r2SCAN+rVV10 predicts that amorphous Hf₀.₉₅Al₀.₀₅O₁.₉₈ (remark: a learned potential made the glass) has a ρ of 9.187 g/cc, an elastic modulus of 157 GPa, an avg. CN of cations of 6.34, an average bond distance of 2.095 angstrom and an energy of formation of -3.70 eV per atom.
r2SCAN+rVV10 predicts that amorphous Te₀.₃₆Sb₀.₃₃Ge₀.₃₁ (remark: a learned potential made the glass) has a ρ of 5.754 g/cc, an elastic modulus of 30.9 GPa, a mean coordination number ⟨r⟩ of 3.04, an average bond distance of 2.744 angstrom and an energy of formation of 0.0840 eV per atom.
r2SCAN+rVV10 predicts that amorphous Hf₀.₄Al₀.₂La₀.₂Zr₀.₂O₁.₈ (remark: a learned potential made the glass) has a ρ of 6.957 g/cc, an elastic modulus of 130 GPa, an avg. CN of cations of 6.26, an average bond distance of 2.166 angstrom and an energy of formation of -3.64 eV per atom.
r2SCAN+rVV10 gives amorphous Ge₀.₃₆Te₀.₃₅Se₀.₂Ga₀.₀₉ (remark: a learned potential made the glass) a ρ of 5.160 g/cc, an elastic modulus of 26.7 GPa, a mean coordination number ⟨r⟩ of 2.99, an average bond distance of 2.603 angstrom and an energy of formation of -0.0995 eV per atom.
r2SCAN+rVV10 predicts that amorphous Al₀.₄₆Ta₀.₂₉Si₀.₁₈Hf₀.₀₇O₁.₉₂ (remark: a learned potential made the glass) has a ρ of 5.000 g/cc, an elastic modulus of 97.7 GPa, an avg. CN of cations of 4.73, an average bond distance of 1.844 angstrom and an energy of formation of -3.12 eV per atom.
r2SCAN+rVV10 gives amorphous Ta₀.₇₁Hf₀.₂₄Al₀.₀₅O₂.₃₃ (remark: a learned potential made the glass) a ρ of 7.849 g/cc, an elastic modulus of 105 GPa, an avg. CN of cations of 5.77, an average bond distance of 1.995 angstrom and an energy of formation of -3.18 eV per atom.
r2SCAN+rVV10 gives amorphous Sn₀.₇₈Hf₀.₁₄Zn₀.₀₈O₁.₉₂ (remark: a learned potential made the glass) a ρ of 6.954 g/cc, an elastic modulus of 134 GPa, an avg. CN of cations of 5.86, an average bond distance of 2.069 angstrom and an energy of formation of -2.01 eV per atom.
r2SCAN+rVV10 gives amorphous hafnium barium aluminum oxynitride (Hf₀.₇₁Ba₀.₁₇Al₀.₁₂O₁.₁₈N₀.₃₉₃) (remark: a learned potential made the glass) a ρ of 8.123 g/cc, an elastic modulus of 114 GPa, an avg. CN of cations of 5.96, an average bond distance of 2.249 angstrom and an energy of formation of -3.07 eV per atom.